(2×2)-O_hcp/Ru(0001) at θ_O = 0.25, surface Ru atom (bonded to 9 Ru, and to N of the adsorbate; 1.1 Å below the adsorbate-free surface's top heavy atom) beside the adsorbed product of the step SiMe3(NMe2) → SiMe3* + NMe2*, coverage 0.99 × 10¹⁴ cm⁻²
functional: RPBE ΔSCF on r2SCAN+rVV10 geometries
remark: its lab check passed, but had no case like this; the product may have lower forms
Ru 3d5/2 binding energy (referenced to the Fermi level, calibrated to one measured line): 279.91 eV
ruthenium 3d5/2 core-electron binding energy shift (ΔCEBE) from the same level in the substrate: -0.09 eV